Formula, Symmetry, System, Functional, Remark, Result
rock-salt TiC, Fm-3m, +1.5% biaxial strain in the (001) plane, MEAM (force field), -, E(ε) − E(0) 8.447 meV per atom; mean biaxial stress (tension positive) 8.112 GPa
ordered Si0.5Ge0.5, Pmma, "biaxial ε_∥ = +1%, (010) plane", LDA, -, E(ε) − E(0) 2.582 meV per atom; mean biaxial stress (tension positive) 1.946 GPa
Ni2PClBr2, -, "sheet, +3% uniaxial strain in its plane, at right angles to a shortest lattice vector, other dimensions held", PBEsol, doubtful, E(ε) − E(0) 3.723 meV per atom
MnPtNi6, Fm-3m, +1.2% biaxial strain in the (111) plane, SevenNet-0 (machine-learned potential), -, E(ε) − E(0) 3.116 meV per atom; mean biaxial stress (tension positive) 3.510 GPa